Q: What does DFT-PBEsol give for PdCoNb$_{4}$Ti$_{6}$ in I4/mmm, tetragonal ((110)-plane biaxial strain: +1.5%)?
A: The strain perpendicular to the (110) plane is -2.076 %.